First-principles data

Q: What does r²SCAN+rVV10 give for Cl2 adsorbed on Ru(0001), with a full layer of H in fcc hollows (coverage 0.99 per nm², intact) (remark: at best metastable, as a reacted form is lower in r2SCAN+rVV10)?
A: The shortest nonbonded distance from adsorbate Cl to surface Ru is 3.33 Å and the largest change in Cl-Cl bond length on adsorption is 0.057 Å.